According to rev-vdW-DF2, a Hf-on-Sc substitution in ScGe₂SbTe₅ [P3m1] (1 out of 4) has a length of lattice vector a of 4.198 Å, a c of 17.19 Å, a mean distance between the dopant and its 6 nearest neighbours of 2.919 Å and a relative change in mean atomic volume of -0.035 %.
According to DFT (LDA), a P-on-Se substitution (next to 3 Ga) in InGaSe₂ [P6₃mc] (6.25% P-doped, under -1.5% (0001) epitaxial strain) (remark: doubtful) has a total spin moment per cell of 0.001 μ_B and a largest atomic spin magnetic moment of 0.000 μ_B.
At the vdW-DF level, a Ta-on-Nb substitution in NbWS₄ [P6̄m2] (1 out of 4) shows a density of states within about 0.4 eV of the Fermi energy of 0.356 states/eV per atom.
At the DFT-r2SCAN level, PdIr [R-3m] shows a calculated band gap of 0.00 eV.
At the DFT-r2SCAN level, the (010) surface of In₃GaTe₄ [P1̄] (13.9 Å thin film) shows a density of states within about 0.2 eV of the Fermi energy of 0.243 states/eV per atom.
At the DFT-PBE level, the (112̄0) surface of K₂NaCl₃ [P3̄m1] (6.5 Å thin film) shows an ionization energy of 5.76 eV.
According to PBE+D3(BJ), a two-dimensional crystal of Al₂SbAs [P4mm] (number of layers: 1) (remark: doubtful) has an E_vac − E_CBM of 4.44 eV.
According to r2SCAN+rVV10, a Bi-on-Sn substitution in dolomite-type SrB₂SnO₆ (1 out of 4) has a total spin moment per cell of 1 μ_B and a largest atomic spin magnetic moment of 0.132 μ_B.
At the DFT-PBE level, the (101̄0) surface of PtCrSb₂ [P3̄m1] (10.7 Å thin film) shows a magnetic moment per atom of 0.82 μB/atom.
According to rev-vdW-DF2, a sheet of 1T-HfS2 [P-3m1] (3 layers) has an ionization energy of 6.53 eV.
According to DFT-PBEsol, ZrTiGe₂Si₂ [C2] has a density of states within about 0.4 eV of the Fermi energy of 0.347 states/eV per atom.
According to DFT-PBEsol, GaAlAs₂ [R3m] has a V/N of 22.8 Å3/atom.
According to WC, NaTlO₂ [R3̄m] has a calculated largest gap near EF of 0.639 eV and a calculated energy gap between occupied and unoccupied states of 0.639 eV.
According to DFT-PBEsol, a neutral P vacancy in In₂AlPAs₂ [Cm] (30-atom supercell, referenced to the pure elements) (remark: doubtful) has an E_form of 2.91 eV.
At the DFT-PBE level, the (010) surface of Zn6SSe5 [Cm] (6.0 Å film) shows an E_vac − E_CBM of 3.77 eV.
At the DFT-r2SCAN level, a neutral N vacancy in HfN [I4/mmm] (under +0.75% of biaxial strain in the (001) plane, 32-atom cell) shows a density of states within about 0.4 eV of the Fermi energy of 0.299 states/eV per atom.
At the DFT-PBEsol level, Ga₄As₃N [P4̄3m] (remark: doubtful) shows a density of states within about 0.4 eV of the Fermi energy of 0.103 states/eV per atom.
According to vdW-DF-cx, a neutral Ge vacancy (site 1 of 2) in YGe₂InTe₅ [P3m1] (simulation box of 36 atoms) has a calculated largest gap near EF of 0.261 eV and a calculated energy gap between occupied and unoccupied states of 0.000 eV.
According to DFT-r2SCAN, the (111) surface of Cu3Au-type VPt₃ (9.0 Å thin film) has a magnetic moment per atom of 0.28 μB/atom.
At the DFT-PBE level, an O-on-Cl substitution (site 3 of 3) in Rb₃Mn₂Cl₇ [I4/mmm] (7.14% O-doped) shows a length of lattice vector a of 5.148 Å, a c of 25.00 Å, a mean distance between the dopant and its 2 nearest neighbours of 1.880 Å and a relative change in mean atomic volume of -4.215 %.
At the DFT-PBE level, the (112̄0) surface of TiSnSe [P3m1] (8.4 Å thin film) shows a work function Φ of 4.35 eV.
At the RPBE level, A15 Ti₃Hg [Pm3̄n] shows a density of states within about 0.4 eV of the Fermi energy of 1.107 states/eV per atom.
At the rev-vdW-DF2 level, the (001) surface of TaW₂ [Fmmm] (20.3 Å thin film) shows a calculated band gap of 0.00 eV.
At the SevenNet-0 (machine-learned potential) level, a neutral O vacancy (next to 1 Ir and 2 Ti) in TiIrO₄ [Cmmm] (24-atom supercell, referenced to the pure elements) shows an E_form of 3.08 eV.